First-principles data

Q: What does LAK on r2SCAN geometries give for an In atom (bonded to 6 O; 3.84 Å from the defect) at an O vacancy holding one H (charge +1; as H on metal; the missing O was bonded to 2 In, 1 Ga and 1 Zn; nearest metals Ga at 1.8 Å, Zn at 2.0 Å, In at 2.5 Å, In at 3.1 Å and In at 3.7 Å) in underdense amorphous InGaZnO4 of density 5.24 g/cm³ (remark: such values missed their lab check, which had only other elements; a learned potential made the glass; the sign means little, as η is near 1)?
A: The quadrupole coupling C_Q of ¹¹⁵In is 218 MHz.